Computed values

We ran r²SCAN+U on TiMnTeO6 (P-31c, trigonal) and found that its mean Bader atomic volume of manganese is 10.5 Å3, its mean Bader atomic volume of titanium is 6.8 Å3, its mean Bader atomic volume of tellurium is 8.4 Å3 and its mean Bader atomic volume of oxygen is 13.2 Å3.

We ran DFT (r2SCAN) on MoLa2SiO8 (P21/c, monoclinic) and found that its Mo-site V_zz is 7.41 ×10²¹ V/m², its asymmetry parameter of the electric field gradient at Mo is 0.50, its Mo NQCC (absolute value) is 3.94 MHz, its highest NQR transition frequency for Mo is 1.13 MHz, its Si-site V_zz is 1.57 ×10²¹ V/m² and its asymmetry parameter of the electric field gradient at Si is 0.18.

We ran r²SCAN+rVV10 on AlSiTe3 (P-31m) and found that its elastic constant C11 is 104 GPa, its elastic constant C12 is 28.1 GPa, its elastic constant C13 is 8.0 GPa, its elastic constant C33 is 29.0 GPa, its elastic constant C44 is 7.5 GPa and its elastic constant C15 is 1.9 GPa.

When USrRa2O6 (P21/c, monoclinic) is calculated with r²SCAN shifted to the HSE06 gap + spin-orbit coupling, the threshold energy for direct absorption of 1 per micrometer is 4.46 eV, the computed absorption edge offset above E_g is 0.67 eV, the threshold energy for direct absorption of 10 per micrometer is 5.48 eV, the direct absorption coefficient at 589 nm is 0.00 per μm and the ideal solar cell efficiency for a 0.5 μm thick absorber with direct absorption only is 0.1 %.

When Sc3TiPd4 (I4/mmm) is calculated with DFT (r2SCAN), the volume is 17 Å³ per atom.

We ran DFT (r2SCAN) on Y3IrS2 (I4/mmm) and found that its interband contribution to ε_2 at 3 eV is 8.9 and its interband contribution to ε_2 at 5 eV is 7.3.

We ran r²SCAN+rVV10 on SnZnAg2Te3S (Cm, monoclinic) and found that its Fermi-level density of states is 0.006 per eV per atom.

When K3Ho2YO6 (C2/m) is calculated with DFT (r2SCAN), the formation enthalpy is -3.0 eV/atom.